[optB86b-vdW on r²SCAN geometries] Ni2Al3 (P-3m1), tantalum diffusion by exchange with a vacancy, at an Al lattice site with a paired Al vacancy, rich limits bounded by the pure elements or by spontaneously forming vacancies, no competing compounds included (remark: the same calculation in r2SCAN missed its lab check; diffusion in real samples may be far faster): Ni-rich activation energy for diffusion via equilibrium vacancies = 2.52 eV, Al-rich activation energy for diffusion via equilibrium vacancies = 3.55 eV
[r²SCAN] titanium silicocarbide (Ti3SiC2) (P6_3/mmc), tantalum diffusion by exchange with a vacancy, starting from an Ta_Si–V_Si pair, whose minimum-energy arrangement puts Ta on the Ti sublattice (remark: this method missed its lab check; diffusion in real samples may be far faster): Ea for diffusion, equilibrium cv, vs. bulk Si = 3.29 eV
[RPBE on r²SCAN geometries] palladium silicide (Pd2Si) (P-62m), magnesium diffusion by exchange with a vacancy, at a Pd lattice site with a paired Pd vacancy, rich limits bounded by the pure elements or by spontaneously forming vacancies, no competing compounds included (remark: the same calculation in r2SCAN missed its lab check; the whole cell distorts, so it may depend on the cell's size; diffusion in real samples may be far faster): Pd-rich activation energy for diffusion via equilibrium vacancies = 2.48 eV, Si-rich activation energy for diffusion via equilibrium vacancies = 1.49 eV
[RPBE on r²SCAN geometries] NbN (P-6m2), Ir migration by the vacancy mechanism, on N's site, paired with a vacancy of N, rich limits set by the pure elements or spontaneous vacancies, ignoring other compounds (remark: the same calculation in r2SCAN missed its lab check; diffusion in real samples may be far faster): Nb-rich activation energy for diffusion via equilibrium vacancies = 3.88 eV, N-rich activation energy for diffusion via equilibrium vacancies = 5.79 eV
[PBEsol on r²SCAN geometries] MoC (P-6m2), Mn migration by the vacancy mechanism, on Mo's site, paired with a vacancy of Mo, rich limits set by the pure elements or spontaneous vacancies, ignoring other compounds (remark: the same calculation in r2SCAN missed its lab check; diffusion in real samples may be far faster): Mo-rich activation energy for diffusion via equilibrium vacancies = 9.48 eV, C-rich activation energy for diffusion via equilibrium vacancies = 9.03 eV
[r²SCAN] pentatitanium trisilicide (Ti5Si3) (P6_3/mcm), lanthanum diffusion by exchange with a vacancy, at a Ti lattice site with a paired Ti vacancy, rich limits bounded by the pure elements or by spontaneously forming vacancies, no competing compounds included (remark: this method missed its lab check; an upper bound; diffusion in real samples may be far faster): Ti-rich activation energy for diffusion via equilibrium vacancies = 5.38 eV, Si-rich activation energy for diffusion via equilibrium vacancies = 4.07 eV
[optB86b-vdW on r²SCAN geometries] nickel disilicide (NiSi2) (Fm-3m), rhodium diffusion by exchange with a vacancy, at a Ni lattice site with a paired Ni vacancy, rich limits bounded by the pure elements or by spontaneously forming vacancies, no competing compounds included (remark: the same calculation in r2SCAN missed its lab check; an upper bound; diffusion in real samples may be far faster): Ni-rich activation energy for diffusion via equilibrium vacancies = 5.86 eV, Si-rich activation energy for diffusion via equilibrium vacancies = 4.88 eV
[RPBE on r²SCAN geometries] gold (Au) (Fm-3m), potassium diffusion by exchange with a vacancy, replacing gold, with a gold-site vacancy as its partner (remark: the same calculation in r2SCAN missed its lab check on differences between solutes): diffusion activation energy at the equilibrium vacancy concentration = 0.34 eV, diffusion activation energy at constant vacancy concentration = 0.05 eV
[RPBE on r²SCAN geometries] purple gold (AuAl2) (Fm-3m), hafnium diffusion by exchange with a vacancy, at an Al lattice site with a paired Al vacancy, rich limits bounded by the pure elements or by spontaneously forming vacancies, no competing compounds included (remark: the same calculation in r2SCAN missed its lab check; diffusion in real samples may be far faster): Au-rich activation energy for diffusion via equilibrium vacancies = 1.57 eV, Al-rich activation energy for diffusion via equilibrium vacancies = 2.19 eV
[r²SCAN] tungsten (W) (Pm-3n), tantalum diffusion by exchange with a vacancy, replacing tungsten, with a tungsten-site vacancy as its partner (remark: this method missed its lab check on differences between solutes): diffusion activation energy at the equilibrium vacancy concentration = 6.91 eV, diffusion activation energy at constant vacancy concentration = 3.15 eV
[RPBE on r²SCAN geometries] TiSi2 (Fddd), Rh migration by the vacancy mechanism, starting from Rh on Si's site and a vacancy of Si, whose lowest pair has Rh moved to Ti's site, axes a < b < c, rich limits set by the pure elements or spontaneous vacancies, ignoring other compounds (remark: the same calculation in r2SCAN missed its lab check; diffusion in real samples may be far faster): Ti-rich activation energy for diffusion via equilibrium vacancies = 1.77 eV, Si-rich activation energy for diffusion via equilibrium vacancies = 2.55 eV
[r²SCAN] titanium mononitride (TiN) (Fm-3m), cadmium diffusion by exchange with a vacancy, at a Ti lattice site with a paired Ti vacancy, rich limits bounded by the pure elements or by spontaneously forming vacancies, no competing compounds included (remark: this method missed its lab check; diffusion in real samples may be far faster): Ti-rich activation energy for diffusion via equilibrium vacancies = 5.73 eV, N-rich activation energy for diffusion via equilibrium vacancies = 3.52 eV
[optB86b-vdW on r²SCAN geometries] zirconium monocarbide (ZrC) (Fm-3m), germanium diffusion by exchange with a vacancy, at a Zr lattice site with a paired Zr vacancy, rich limits bounded by the pure elements or by spontaneously forming vacancies, no competing compounds included (remark: the same calculation in r2SCAN missed its lab check; a lower path may be missing; diffusion in real samples may be far faster): Zr-rich activation energy for diffusion via equilibrium vacancies = 9.55 eV, C-rich activation energy for diffusion via equilibrium vacancies = 8.36 eV
[PBEsol on r²SCAN geometries] hafnium monocarbide (HfC) (Fm-3m), magnesium diffusion by exchange with a vacancy, at a Hf lattice site with a paired Hf vacancy, rich limits bounded by the pure elements or by spontaneously forming vacancies, no competing compounds included (remark: the same calculation in r2SCAN missed its lab check; a lower path may be missing; diffusion in real samples may be far faster): Hf-rich activation energy for diffusion via equilibrium vacancies = 11.68 eV, C-rich activation energy for diffusion via equilibrium vacancies = 10.46 eV
[optB86b-vdW on r²SCAN geometries] HfB2 (P6/mmm), Nb migration by the vacancy mechanism, on Hf's site, paired with a vacancy of Hf, rich limits set by the pure elements or spontaneous vacancies, ignoring other compounds (remark: the same calculation in r2SCAN missed its lab check; may not be converged with the cell's size; diffusion in real samples may be far faster): Hf-rich activation energy for diffusion via equilibrium vacancies = 11.41 eV, B-rich activation energy for diffusion via equilibrium vacancies = 8.29 eV
[PBEsol on r²SCAN geometries] ScAl (Pm-3m), iridium diffusion by exchange with a vacancy, at a Sc lattice site with a paired Sc vacancy, rich limits bounded by the pure elements or by spontaneously forming vacancies, no competing compounds included (remark: the same calculation in r2SCAN missed its lab check; may not be converged with the cell's size; diffusion in real samples may be far faster): Sc-rich activation energy for diffusion via equilibrium vacancies = 2.49 eV, Al-rich activation energy for diffusion via equilibrium vacancies = 1.56 eV